Computed values

- MgAl2GeN4 (I-42m): r2SCAN meta-GGA electron density of states mass 0.35 m_e, effective density of conduction states at 300 K 5.2e+18 per cm³, distance to the next conduction band 0.11 eV, hole mass 2.0 m_e, hole density of states mass 6.4 m_e, effective density of valence states at 300 K 4.1e+20 per cm³
- monoclinic C6H8Cl2N2O2Zn (Pc, no. 7): r2SCAN+rVV10 electron density of states mass 9.6 m_e, effective density of conduction states at 300 K 7.5e+20 per cm³, distance to the next conduction band 0.00 eV, hole mass 6.1 m_e, hole density of states mass 9.3 m_e, effective density of valence states at 300 K 7.2e+20 per cm³
- C8H2I3NO4Pb (P31): r2SCAN+rVV10 electron density of states mass 1.9 m_e, effective density of conduction states at 300 K 6.6e+19 per cm³, distance to the next conduction band 0.00 eV, hole mass 2.6 m_e, hole density of states mass 2.2 m_e, effective density of valence states at 300 K 8.4e+19 per cm³
- RbNi2S3 (R-3m): r2SCAN meta-GGA electron density of states mass 1.3 m_e, effective density of conduction states at 300 K 3.6e+19 per cm³, distance to the next conduction band 0.53 eV, hole mass 9.8 m_e, hole density of states mass 22 m_e, effective density of valence states at 300 K 2.6e+21 per cm³
- monoclinic Cs2HoTmSe4 (P2/m, no. 10): r2SCAN+rVV10 electron density of states mass 1.1 m_e, effective density of conduction states at 300 K 2.9e+19 per cm³, distance to the next conduction band 0.00 eV, hole mass 0.71 m_e, hole density of states mass 1.5 m_e, effective density of valence states at 300 K 4.5e+19 per cm³
- orthorhombic BaLaAuSe2S (Cmcm, no. 63): r2SCAN+rVV10 electron density of states mass 0.95 m_e, effective density of conduction states at 300 K 2.3e+19 per cm³, distance to the next conduction band 0.09 eV, hole mass 0.66 m_e, hole density of states mass 0.72 m_e, effective density of valence states at 300 K 1.5e+19 per cm³
- tetragonal Tl2ReBr2Cl4 (I4/mmm, no. 139): r2SCAN+rVV10 electron density of states mass 2.0 m_e, effective density of conduction states at 300 K 7.2e+19 per cm³, distance to the next conduction band of its spin 0.03 eV, hole mass 2.6 m_e, hole density of states mass 3.8 m_e, effective density of valence states at 300 K 1.8e+20 per cm³
- monoclinic YAsO3 (P2_1/m, no. 11): r2SCAN meta-GGA electron density of states mass 1.2 m_e, effective density of conduction states at 300 K 3.4e+19 per cm³, distance to the next conduction band 1.04 eV, hole mass 1.3 m_e, hole density of states mass 3.6 m_e, effective density of valence states at 300 K 1.7e+20 per cm³
- rhombohedral K2Hg(SeO3)2 (R-3m, no. 166): r2SCAN meta-GGA electron density of states mass 0.57 m_e, effective density of conduction states at 300 K 1.1e+19 per cm³, distance to the next conduction band 2.17 eV, hole mass 11 m_e, hole density of states mass 22 m_e, effective density of valence states at 300 K 2.6e+21 per cm³
- triclinic Bi2Cu5B4O14 (P-1, no. 2): r2SCAN meta-GGA electron density of states mass 9.0 m_e, effective density of conduction states at 300 K 6.7e+20 per cm³, distance to the next conduction band of its spin 0.09 eV, distance to the conduction bottom of the other spin 0.04 eV, hole mass 5.8 m_e, hole density of states mass 9.1 m_e
- monoclinic Cu2NpCl6 (P2_1/c, no. 14): r2SCAN+rVV10 electron density of states mass 16 m_e, effective density of conduction states at 300 K 1.6e+21 per cm³, distance to the next conduction band of its spin 0.00 eV, distance to the conduction bottom of the other spin 0.61 eV, hole mass 8.8 m_e, hole density of states mass 9.2 m_e
- tetragonal FrRb4Au5 (P4/mmm, no. 123): r2SCAN meta-GGA electron density of states mass 0.56 m_e, effective density of conduction states at 300 K 1.1e+19 per cm³, distance to the next conduction band 0.27 eV, hole mass 0.22 m_e, hole density of states mass 0.21 m_e, effective density of valence states at 300 K 2.4e+18 per cm³